Simulation summary

[r2SCAN+rVV10] isolated H2O molecule on free-standing graphene with a di-vacancy rimmed by 4 substitutional N atoms, dissociated and chemisorbed (remark: one such state, which may not be the lowest): maximum displacement d_max of any atom in the sheet = 0.43 Å, net spin moment = 0.00 Bohr magnetons